First-principles data

Compound, System, Theory, Remark, Ionisation energy [eV]
tin(IV) sulfide (SnS2), "two-dimensional crystal, parallel-stacked bilayer, S on top of Sn", MS2, -, 7.02
Sb2SSeTe, "two-dimensional crystal, parallel-stacked bilayer, Te on top of S", r²SCAN+D3(BJ), doubtful, 5.89
tungsten diselenide (WSe2), "two-dimensional crystal, 180°-twisted bilayer with Se in the hollow position", r²SCAN+rVV10, -, 5.20
WSeTe, "two-dimensional crystal, parallel-stacked bilayer, Te on top of W", DFT-LDA, doubtful, 5.26
ZrSSe, "sheet, two layers, turned 180°, S over Se", HSE06@PBE, doubtful, 6.25
SnBiSbTe4, two-dimensional crystal, DFT (PBEsol), -, 5.02
indium monotelluride (InTe), "two-dimensional crystal, 2L, parallel orientation, Te eclipsing Te", PBE+D3, -, 5.18
BiSbSeTe2, "sheet, two layers, turned 180°, Te over Se", HSE03, doubtful, 5.14
BiSbSe3, "two-dimensional crystal, bilayer, 0° twist, Se over deeper-lying Se", vdW-DF-C09, doubtful, 5.41
tungsten telluride (WTe2), "two-dimensional crystal, 180°-twisted bilayer with Te in the hollow position", HSE06@PBE, "doubtful: the step to a band edge, which was taken from another method's bands, may not hold here", 4.80
cadmium(II) iodide (CdI2), "two-dimensional crystal, bilayer, 180° twist, I on top of I", DFT-LDA, -, 6.33
molybdenum ditelluride (MoTe2), "two-dimensional crystal, bilayer, 180° twist, Te on top of Mo", MS2, -, 4.97
SnSSe, "two-dimensional crystal, parallel-stacked bilayer, Se on top of Sn", r²SCAN+D3(BJ), doubtful, 6.67
MoSTe, "two-dimensional crystal, 180°-twisted bilayer with S in the hollow position", DFT (r2SCAN), doubtful, 3.41
ordered In0.5Ga0.5S, two-dimensional crystal, r²SCAN+D3(BJ), doubtful, 6.80
molybdenum disulphide (MoS2), two-dimensional crystal, HSE03, -, 6.25